First-principles data

crystal  space group  system  method  remark  CBM depth below vacuum [eV]  observed
alpha-dirhodium trioxide  -  (0001) surface plane, 9.3 Å film  r2SCAN+D3(BJ)  -  4.4  -
β-tritin tetranitride  P6₃/m  (0001) surface plane, 6.9 Å film  DFT-PBE  -  5.5  -
ordered InSe₀.₅S₀.₅  R3m  freestanding sheet, 2 layers  PBE+D3(BJ)  doubtful  4.5  -
AlN  -  (001) film, about 10 Å thick, with In for the outermost Al  PBE0@PBE  -  1.2  -
α-SnO  P4/nmm  sheet, 3 layers  rev-vdW-DF2  -  4.0  SnO (P4/nmm): electron affinity 3.8 eV (printed film about 4 nm thick, UPS)
SnSSe  C2/m  sheet, 2 layers  PBE+D3  -  5.3  -
Ta2O5  Cmmm  (110) surface, 11.1 Å film  optB88-vdW  -  4.2  Ta2O5 (phase not stated): electron affinity 3.3 eV
alpha-gallium sesquioxide  -  (0001) surface plane, 6.7 Å film  AM05  -  3.9  Ga2O3 (C2/m): electron affinity 4 eV
Al₂CS  R3m  (112̄0) surface plane, 8.7 Å film  DFT-PBE  -  4.0  -
chromium phosphorus tetrasulfide  C2/m  freestanding sheet, 2 layers  rev-vdW-DF2  -  5.3  -
YScInN3  I4mm  (110) surface, 9.5 Å film  DFT-PBE  -  2.9  -
lanthanum copper oxysulfide  P4/nmm  (100) surface plane, 6.0 Å film  PBE+D3(BJ)  -  2.7  -